Relaxed structures from a DFT study of Rh on Si's site at the 90° Shockley partial in Si (Fd-3m)

They can include metastable forms and reference structures, such as a clean host or a free molecule. Learned potentials proposed many of the starting structures, and made any amorphous part.

The defect in the dipole's cell (RhSi575, net moment 1 μB), relaxed in r2SCAN:
576
Lattice="18.8433 -18.9121 -0.0004 21.0148 18.9121 -0.0003 0 0 15.3992" pbc="T T T"
Si 23.084 -12.992 0.046
Si 18.671 -12.2 0.043
Si 25.258 -12.159 0.036
Si 11.926 -9.847 0.034
Si 14.166 -9.046 0.001
Si 30.717 5.797 0.046
Si 26.245 9.05 -0.001
Si 21.788 9.835 0.01
Si 28.486 9.855 0.036
Si 15.174 12.169 0.041
Si 21.006 -16.152 0.109
Si 16.553 -15.346 0.1
Si 16.455 -12.986 0.052
Si 7.465 -6.658 0.06
Si 9.698 -5.789 0.052
Si 9.69 -3.372 0.072
Si 31.777 -2.886 0.13
Si 5.062 -2.751 0.117
Si 35.357 2.76 0.113
Si 8.65 2.897 0.129
Si 30.727 3.382 0.067
Si 4.34 3.567 0.106
Si 32.947 6.666 0.053
Si 21.753 12.196 0.072
Si 17.345 13.004 0.053
Si 23.963 12.992 0.062
Si 17.242 15.357 0.11
Si 23.866 15.354 0.105
Si 19.42 16.158 0.121
Si 37.944 -0.394 0.208
Si 2.478 0.402 0.204
Si 4.736 -0.394 0.268
Si 35.686 0.404 0.268
Si 31.334 -0.607 0.535
Si 9.089 0.618 0.537
Si 29.063 -0.618 1.42
Si 11.361 0.629 1.423
Si 15.743 -0.397 1.685
Si 22.416 -0.387 1.744
Si 18.005 0.392 1.745
Si 24.679 0.401 1.682
Si 26.372 -5.925 1.838
Si 26.433 -3.586 1.797
Si 13.146 -3.473 1.823
Si 19.9 -3.541 1.821
Si 28.648 -2.9 1.781
Si 15.447 -2.742 1.815
Si 22.137 -2.736 1.808
Si 18.286 2.74 1.807
Si 24.975 2.746 1.807
Si 11.78 2.911 1.782
Si 20.521 3.54 1.815
Si 27.275 3.481 1.818
Si 13.996 3.598 1.798
Si 14.062 5.937 1.839
Si 22.881 6.63 1.833
Si 15.292 -9.836 1.931
Si 21.948 -9.843 1.916
Si 28.527 -9.798 1.861
Si 17.525 -9.053 1.917
Si 24.145 -9.038 1.904
Si 30.741 -6.787 1.858
Si 17.559 -6.69 1.873
Si 24.166 -6.694 1.861
Si 13.081 -5.853 1.88
Si 19.792 -5.9 1.863
Si 20.635 5.896 1.854
Si 27.338 5.861 1.874
Si 16.271 6.706 1.861
Si 9.69 6.798 1.857
Si 16.315 9.049 1.919
Si 22.89 8.96 1.911
Si 11.912 9.809 1.863
Si 25.105 9.829 1.937
Si 18.526 9.861 1.932
Si 17.693 -16.138 2.033
Si 19.891 -15.347 2.025
Si 13.09 -13.014 1.984
Si 19.786 -12.991 1.974
Si 15.317 -12.207 1.971
Si 21.985 -12.197 1.964
Si 10.81 -9.024 1.96
Si 10.823 -6.62 1.963
Si 32.919 -5.981 1.969
Si 6.3 -5.896 1.992
Si 32.858 -3.649 2.043
Si 6.235 -3.521 2.029
Si 34.986 -2.755 2.044
Si 8.458 -2.653 2.034
Si 31.958 2.66 2.03
Si 5.438 2.767 2.042
Si 34.178 3.526 2.024
Si 7.568 3.66 2.041
Si 7.51 5.992 1.967
Si 29.594 6.629 1.959
Si 29.605 9.034 1.959
Si 18.443 12.212 1.972
Si 25.084 12.202 1.983
Si 20.643 12.985 2.01
Si 20.534 15.353 2.042
Si 22.727 16.15 2.037
Si 1.406 -0.4 2.123
Si 39.014 0.414 2.123
Si 34.618 -0.408 2.217
Si 5.803 0.419 2.217
Si 8.083 -0.313 2.395
Si 32.337 0.323 2.394
Si 12.375 -0.303 3.417
Si 28.049 0.314 3.415
Si 25.755 -0.398 3.583
Si 14.671 0.409 3.586
Si 29.652 -3.747 3.732
Si 16.551 -3.539 3.746
Si 23.203 -3.53 3.737
Si 18.813 -2.751 3.742
Si 25.426 -2.741 3.713
Si 12.023 -2.645 3.74
Si 19.083 -0.4 3.677
Si 21.339 0.407 3.675
Si 28.398 2.655 3.736
Si 15.006 2.755 3.713
Si 21.61 2.758 3.738
Si 17.23 3.548 3.735
Si 23.873 3.542 3.74
Si 10.776 3.758 3.732
Rh 21.846 9.934 3.748
Si 18.638 -9.84 3.848
Si 25.23 -9.825 3.834
Si 20.854 -9.048 3.836
Si 27.427 -9.05 3.788
Si 14.196 -6.666 3.809
Si 20.885 -6.69 3.792
Si 27.427 -6.729 3.768
Si 29.646 -6.052 3.771
Si 16.451 -5.901 3.793
Si 23.1 -5.887 3.781
Si 17.346 5.91 3.777
Si 23.972 5.903 3.781
Si 10.785 6.063 3.77
Si 13.005 6.741 3.767
Si 19.569 6.727 3.781
Si 26.223 6.674 3.802
Si 13.014 9.061 3.788
Si 19.703 9.099 3.842
Si 26.249 9.055 3.847
Si 15.213 9.838 3.836
Si 16.553 -15.345 3.949
Si 16.455 -12.986 3.902
Si 23.084 -12.991 3.895
Si 18.671 -12.2 3.893
Si 25.258 -12.158 3.885
Si 11.926 -9.847 3.884
Si 14.166 -9.047 3.851
Si 7.468 -6.657 3.907
Si 9.7 -5.788 3.9
Si 9.692 -3.371 3.921
Si 30.727 3.382 3.917
Si 30.716 5.798 3.896
Si 32.947 6.667 3.903
Si 28.488 9.856 3.883
Si 15.173 12.172 3.889
Si 17.344 13.007 3.903
Si 23.949 12.98 3.918
Si 21.006 -16.149 3.958
Si 31.777 -2.886 3.98
Si 5.058 -2.756 3.967
Si 35.356 2.762 3.963
Si 8.65 2.897 3.978
Si 4.34 3.568 3.955
Si 21.706 12.235 3.995
Si 17.241 15.36 3.96
Si 23.855 15.352 3.955
Si 19.416 16.17 3.969
Si 4.732 -0.396 4.117
Si 37.941 -0.385 4.055
Si 2.477 0.405 4.053
Si 35.684 0.407 4.118
Si 31.334 -0.607 4.385
Si 9.09 0.618 4.385
Si 29.063 -0.618 5.27
Si 11.361 0.63 5.272
Si 15.744 -0.395 5.535
Si 24.678 0.403 5.533
Si 26.434 -3.587 5.647
Si 28.648 -2.9 5.631
Si 22.415 -0.387 5.594
Si 18.006 0.396 5.594
Si 11.781 2.912 5.63
Si 13.996 3.599 5.646
Si 28.528 -9.798 5.71
Si 30.741 -6.787 5.707
Si 17.559 -6.69 5.723
Si 24.166 -6.694 5.711
Si 13.082 -5.853 5.729
Si 19.792 -5.9 5.713
Si 26.372 -5.925 5.688
Si 13.146 -3.472 5.672
Si 19.901 -3.541 5.671
Si 15.448 -2.74 5.664
Si 22.137 -2.736 5.658
Si 18.287 2.745 5.656
Si 24.974 2.748 5.659
Si 27.274 3.483 5.668
Si 20.522 3.551 5.665
Si 14.065 5.939 5.685
Si 20.632 5.911 5.703
Si 27.336 5.863 5.723
Si 16.274 6.71 5.706
Si 22.847 6.734 5.683
Si 9.69 6.798 5.706
Si 16.313 9.053 5.744
Si 22.822 9.117 5.669
Si 11.913 9.809 5.71
Si 13.089 -13.013 5.834
Si 19.786 -12.991 5.824
Si 15.317 -12.206 5.821
Si 21.985 -12.198 5.814
Si 15.293 -9.836 5.781
Si 21.949 -9.843 5.766
Si 17.525 -9.053 5.768
Si 10.809 -9.024 5.811
Si 24.146 -9.038 5.754
Si 10.823 -6.619 5.812
Si 32.919 -5.98 5.819
Si 6.314 -5.885 5.838
Si 7.511 5.992 5.816
Si 29.594 6.63 5.809
Si 29.604 9.035 5.808
Si 18.523 9.868 5.751
Si 25.092 9.855 5.753
Si 18.44 12.22 5.825
Si 25.102 12.223 5.828
Si 17.693 -16.138 5.883
Si 19.891 -15.347 5.875
Si 32.858 -3.648 5.893
Si 6.24 -3.513 5.878
Si 34.986 -2.753 5.895
Si 8.462 -2.648 5.882
Si 31.957 2.661 5.88
Si 5.438 2.768 5.89
Si 34.178 3.528 5.874
Si 7.568 3.66 5.89
Si 20.614 13.067 5.881
Si 20.518 15.408 5.907
Si 22.728 16.159 5.89
Si 1.408 -0.393 5.973
Si 39.012 0.414 5.976
Si 34.619 -0.406 6.068
Si 5.803 0.42 6.064
Si 8.084 -0.31 6.244
Si 32.338 0.323 6.244
Si 12.374 -0.304 7.266
Si 28.049 0.314 7.264
Si 25.755 -0.397 7.432
Si 14.669 0.407 7.435
Si 19.083 -0.398 7.526
Si 21.339 0.41 7.524
Si 27.428 -9.051 7.637
Si 20.885 -6.689 7.642
Si 27.428 -6.731 7.617
Si 29.647 -6.053 7.62
Si 16.451 -5.901 7.643
Si 23.1 -5.887 7.631
Si 29.652 -3.748 7.582
Si 16.551 -3.538 7.595
Si 23.204 -3.53 7.587
Si 18.813 -2.75 7.591
Si 25.426 -2.74 7.563
Si 12.022 -2.645 7.589
Si 28.398 2.656 7.585
Si 15 2.751 7.563
Si 21.608 2.763 7.585
Si 17.222 3.542 7.585
Si 23.865 3.563 7.578
Si 10.777 3.759 7.581
Si 17.33 5.899 7.628
Si 23.96 5.935 7.616
Si 10.786 6.064 7.618
Si 13.007 6.741 7.615
Si 19.543 6.705 7.634
Si 26.218 6.682 7.647
Si 13.018 9.061 7.633
Si 23.085 -12.991 7.745
Si 18.671 -12.2 7.743
Si 25.258 -12.158 7.735
Si 11.926 -9.846 7.734
Si 18.639 -9.84 7.698
Si 25.23 -9.825 7.683
Si 14.166 -9.046 7.701
Si 20.855 -9.048 7.686
Si 14.195 -6.665 7.658
Si 9.702 -5.787 7.75
Si 30.716 5.798 7.746
Si 19.573 9.065 7.687
Si 26.23 9.061 7.684
Si 15.219 9.838 7.678
Si 21.78 9.866 7.669
Si 28.477 9.86 7.724
Si 15.17 12.171 7.74
Si 21.006 -16.148 7.809
Si 16.553 -15.345 7.801
Si 16.455 -12.985 7.752
Si 7.47 -6.654 7.756
Si 9.692 -3.37 7.77
Si 31.777 -2.886 7.83
Si 5.065 -2.746 7.817
Si 35.355 2.766 7.814
Si 8.65 2.898 7.827
Si 30.727 3.382 7.768
Si 4.34 3.568 7.805
Si 32.947 6.667 7.753
Si 21.747 12.225 7.762
Si 17.339 13.009 7.754
Si 23.964 13.003 7.759
Si 17.239 15.362 7.811
Si 23.868 15.363 7.805
Si 19.406 16.191 7.834
Si 37.936 -0.371 7.914
Si 2.48 0.407 7.904
Si 4.737 -0.39 7.968
Si 35.68 0.413 7.971
Si 31.335 -0.607 8.234
Si 9.089 0.619 8.234
Si 29.064 -0.619 9.119
Si 11.36 0.629 9.122
Si 15.744 -0.395 9.385
Si 22.415 -0.385 9.442
Si 18.007 0.396 9.445
Si 24.676 0.411 9.376
Si 26.373 -5.927 9.537
Si 26.435 -3.59 9.495
Si 13.146 -3.472 9.522
Si 19.9 -3.54 9.52
Si 28.649 -2.901 9.481
Si 15.448 -2.74 9.514
Si 22.137 -2.735 9.507
Si 18.287 2.745 9.506
Si 24.969 2.761 9.5
Si 11.778 2.91 9.481
Si 27.271 3.486 9.514
Si 13.993 3.597 9.496
Si 20.523 3.552 9.515
Si 14.057 5.935 9.537
Si 15.292 -9.836 9.631
Si 21.95 -9.843 9.616
Si 28.529 -9.798 9.559
Si 17.525 -9.053 9.617
Si 24.147 -9.038 9.604
Si 30.74 -6.788 9.558
Si 17.558 -6.69 9.573
Si 24.167 -6.694 9.56
Si 13.082 -5.853 9.579
Si 19.792 -5.9 9.562
Si 20.63 5.912 9.555
Si 27.332 5.867 9.569
Si 16.263 6.705 9.558
Si 22.861 6.708 9.556
Si 9.691 6.798 9.556
Si 16.286 9.049 9.605
Si 22.894 9.07 9.599
Si 11.914 9.808 9.558
Si 18.48 9.858 9.617
Si 25.124 9.851 9.624
Si 17.694 -16.134 9.736
Si 19.892 -15.345 9.726
Si 13.09 -13.012 9.685
Si 19.787 -12.99 9.674
Si 15.317 -12.206 9.671
Si 21.986 -12.197 9.664
Si 10.806 -9.023 9.657
Si 10.823 -6.619 9.662
Si 32.918 -5.981 9.67
Si 6.315 -5.885 9.688
Si 32.857 -3.65 9.744
Si 6.242 -3.512 9.728
Si 34.984 -2.755 9.745
Si 8.463 -2.648 9.733
Si 31.958 2.66 9.729
Si 5.439 2.77 9.741
Si 34.178 3.528 9.725
Si 7.569 3.661 9.74
Si 7.511 5.992 9.666
Si 29.591 6.632 9.656
Si 29.598 9.036 9.653
Si 18.441 12.212 9.67
Si 25.102 12.222 9.675
Si 20.636 13.01 9.694
Si 20.53 15.366 9.738
Si 22.728 16.156 9.738
Si 1.408 -0.396 9.823
Si 39.015 0.42 9.829
Si 34.617 -0.408 9.918
Si 5.804 0.423 9.916
Si 8.085 -0.31 10.094
Si 32.337 0.323 10.095
Si 12.373 -0.304 11.117
Si 28.05 0.314 11.112
Si 25.756 -0.398 11.274
Si 14.668 0.406 11.285
Si 29.651 -3.748 11.433
Si 16.55 -3.538 11.445
Si 23.203 -3.53 11.435
Si 18.813 -2.751 11.441
Si 25.426 -2.741 11.408
Si 12.023 -2.646 11.44
Si 19.083 -0.399 11.376
Si 21.339 0.408 11.373
Si 14.999 2.749 11.413
Si 28.398 2.657 11.431
Si 21.609 2.759 11.436
Si 17.221 3.54 11.436
Si 23.87 3.549 11.436
Si 10.775 3.758 11.432
Si 18.639 -9.84 11.547
Si 25.233 -9.825 11.534
Si 27.432 -9.051 11.488
Si 20.855 -9.048 11.535
Si 14.195 -6.665 11.509
Si 20.885 -6.69 11.492
Si 27.428 -6.731 11.468
Si 29.647 -6.054 11.471
Si 16.45 -5.901 11.493
Si 23.1 -5.887 11.48
Si 17.327 5.896 11.478
Si 23.969 5.914 11.477
Si 10.783 6.063 11.47
Si 13.002 6.74 11.467
Si 19.541 6.7 11.487
Si 26.223 6.677 11.501
Si 13.007 9.06 11.489
Si 19.573 9.059 11.535
Si 26.251 9.058 11.545
Si 15.202 9.836 11.535
Si 21.785 9.853 11.541
Si 16.455 -12.985 11.603
Si 23.085 -12.991 11.595
Si 18.671 -12.2 11.593
Si 25.259 -12.158 11.585
Si 11.922 -9.846 11.583
Si 14.164 -9.046 11.55
Si 7.47 -6.654 11.607
Si 9.701 -5.786 11.6
Si 9.693 -3.37 11.621
Si 30.727 3.383 11.616
Si 30.716 5.799 11.593
Si 32.946 6.668 11.602
Si 28.489 9.859 11.582
Si 15.171 12.169 11.59
Si 21.751 12.212 11.61
Si 17.343 13.004 11.603
Si 23.966 12.999 11.609
Si 21.007 -16.15 11.659
Si 16.554 -15.344 11.652
Si 31.777 -2.887 11.681
Si 5.064 -2.748 11.666
Si 35.357 2.761 11.663
Si 8.648 2.897 11.678
Si 4.341 3.569 11.656
Si 17.241 15.357 11.659
Si 23.867 15.359 11.654
Si 19.418 16.163 11.672
Si 4.737 -0.391 11.817
Si 37.943 -0.39 11.757
Si 2.48 0.405 11.754
Si 35.686 0.405 11.819
Si 31.333 -0.608 12.085
Si 9.089 0.619 12.085
Si 29.062 -0.618 12.969
Si 11.36 0.628 12.972
Si 15.743 -0.396 13.235
Si 24.681 0.394 13.224
Si 26.432 -3.585 13.344
Si 28.647 -2.9 13.33
Si 22.416 -0.389 13.291
Si 18.006 0.394 13.295
Si 24.979 2.736 13.345
Si 11.778 2.91 13.331
Si 13.992 3.596 13.347
Si 28.529 -9.798 13.413
Si 30.741 -6.788 13.408
Si 17.558 -6.69 13.423
Si 24.166 -6.694 13.41
Si 13.081 -5.853 13.43
Si 19.792 -5.9 13.412
Si 26.372 -5.924 13.387
Si 13.146 -3.473 13.373
Si 19.9 -3.541 13.369
Si 15.447 -2.741 13.364
Si 22.137 -2.737 13.357
Si 18.286 2.743 13.357
Si 20.523 3.548 13.366
Si 27.275 3.48 13.365
Si 14.057 5.934 13.387
Si 20.631 5.907 13.406
Si 27.34 5.862 13.42
Si 16.262 6.703 13.409
Si 22.864 6.696 13.41
Si 9.691 6.798 13.407
Si 11.915 9.808 13.416
Si 13.089 -13.014 13.534
Si 19.786 -12.992 13.524
Si 15.316 -12.206 13.521
Si 21.985 -12.198 13.514
Si 15.291 -9.836 13.48
Si 21.949 -9.844 13.465
Si 17.524 -9.053 13.467
Si 10.808 -9.023 13.511
Si 24.147 -9.038 13.453
Si 10.822 -6.619 13.514
Si 32.92 -5.982 13.52
Si 6.313 -5.887 13.539
Si 7.511 5.992 13.517
Si 29.596 6.63 13.507
Si 16.287 9.047 13.455
Si 29.603 9.034 13.508
Si 22.899 9.059 13.463
Si 25.126 9.846 13.478
Si 18.481 9.853 13.466
Si 18.442 12.208 13.522
Si 25.101 12.217 13.527
Si 20.641 12.996 13.549
Si 17.694 -16.141 13.584
Si 19.891 -15.348 13.576
Si 32.859 -3.65 13.593
Si 6.241 -3.515 13.578
Si 34.987 -2.756 13.594
Si 8.462 -2.649 13.583
Si 31.957 2.66 13.578
Si 5.439 2.769 13.591
Si 34.179 3.526 13.574
Si 7.569 3.66 13.591
Si 20.533 15.354 13.588
Si 22.729 16.151 13.587
Si 1.408 -0.4 13.672
Si 39.014 0.411 13.675
Si 34.618 -0.409 13.767
Si 5.804 0.421 13.767
Si 8.085 -0.311 13.945
Si 32.337 0.323 13.944
Si 12.373 -0.305 14.967
Si 28.049 0.313 14.963
Si 25.755 -0.398 15.13
Si 14.668 0.405 15.135
Si 19.082 -0.401 15.225
Si 21.339 0.403 15.223
Si 27.427 -9.049 15.338
Si 20.885 -6.69 15.342
Si 27.427 -6.729 15.317
Si 29.646 -6.052 15.32
Si 16.451 -5.901 15.343
Si 23.1 -5.887 15.33
Si 29.651 -3.747 15.281
Si 16.55 -3.539 15.295
Si 23.203 -3.53 15.286
Si 18.813 -2.752 15.291
Si 25.426 -2.741 15.262
Si 12.021 -2.647 15.29
Si 14.999 2.748 15.263
Si 28.399 2.655 15.284
Si 21.61 2.753 15.284
Si 17.221 3.538 15.286
Si 23.878 3.519 15.275
Si 10.776 3.758 15.283
Si 17.328 5.894 15.328
Si 23.987 5.872 15.305
Si 10.785 6.063 15.32
Si 13.005 6.741 15.318
Si 19.542 6.695 15.338
Si 26.227 6.669 15.349
Si 13.019 9.06 15.344
Si 18.638 -9.84 15.397
Si 25.229 -9.825 15.384
Si 20.854 -9.048 15.385
Si 14.195 -6.666 15.359
Si 19.575 9.054 15.383
Si 15.222 9.836 15.394
